Task: estimate the DFT-HSE06 result for V2MoO8 in P1 (Cm order) (remark: doubtful: it includes the strain energy of another functional's geometry).
Answer: total energy with respect to the Cmm2-ordered phase 17.11 meV/atom

Q: What does DFT (LDA) give for Cu₃VSe₂Te₂ in Cmm2 (P1-ordered) (remark: doubtful: it includes the strain energy of another functional's geometry)?
A: The total energy with respect to the Cmm2-ordered phase is -0.044 meV/atom.